DFT results

calcium- and hafnium-codoped wurtzite AlN, with 8.33% and 8.33% of cation sites occupied, respectively, (0001) film, ε_xx = ε_yy = +1%, single SQS cell (Al40Ca4Hf4N48) by r2SCAN meta-GGA (remark: not checked against measurements) → lattice parameter a 3.239 Å, lattice parameter c 5.011 Å